DFT-r2SCAN gives N in an interstitial position in alpha-Al2O3 in R-3c, No. 167 (charge +3) (remark: such values missed their lab check, which had only other elements; metastable, as the same atoms form a lower defect) an Al 2p binding energy shift relative to defect-free bulk in the initial-state approximation (single atom 2.2 Å from the defect centre) of 1.57 eV, an Al 2p binding energy shift relative to defect-free bulk in the initial-state approximation (single atom 2.3 Å from the defect centre) of 1.59 eV, an initial-state Al 2p BE shift vs. pristine bulk (one atom at 2.5 Å from the defect center, lower-valued of 2 distinct environments there) of 1.52 eV, an Al 2p BE(defective) − BE(pristine), initial state only, single atom, higher-valued of 2 kinds of site at 2.5 Å from the defect centre of 1.60 eV, an initial-state Al 2p BE shift vs. pristine bulk (one atom at 2.9 Å from the defect center, lower-valued of 2 distinct environments there) of 1.29 eV and an Al 2p BE(defective) − BE(pristine), initial state only, single atom, higher-valued of 2 kinds of site at 2.9 Å from the defect centre of 1.36 eV.
DFT-HSE06 gives Rh in an interstitial position in wurtzite GaN (in its lowest form at each charge) (remark: not checked against measurements) a hydrostatic strain-induced shift in formation energy for charge state q = 0 at ΔV/V = -1.5% of 379 meV, a hydrostatic strain-induced shift in formation energy for charge state q = 0 at ΔV/V = +1.5% of -367 meV, a change in defect formation energy at -2% biaxial strain in the (001) plane for charge state 0 of 779 meV, a change in defect formation energy at +2% biaxial strain in the (001) plane for charge state 0 of -776 meV, a change in defect formation energy at -1% strain under uniaxial stress along [100] for charge state 0, most favorable orientation of 111 meV and a change in defect formation energy at +1% strain under uniaxial stress along [100] for charge state 0, most favorable orientation of -157 meV.
r2SCAN with HSE06 band edges gives Ir replacing Si in sinoite (Si2ON2) a ZPL (h⁺ capture at q = -1) of 3.49 eV, a lattice relaxation energy for hole capture by the -1 charge state of 0.95 eV, an average phonon energy for hole capture in charge state -1 of 78 meV, a ΔEb (classical, nonradiative hole capture, q = -1) of 1.71 eV and a full width at half maximum of the emission band at room temperature for hole capture at charge -1 of 0.67 eV.
rev-vdW-DF2 gives an ordered monolayer of the alkyne C10H18 (R-C≡CH → RCC* + ½ H2, R = octyl) on (0001) face of bare cobalt (remark: this kind of calculation missed its lab check) a most favourable monolayer density in terms of energy per molecule (of 3.81, 4.76 and 5.44) of 4.76 molecules/nm².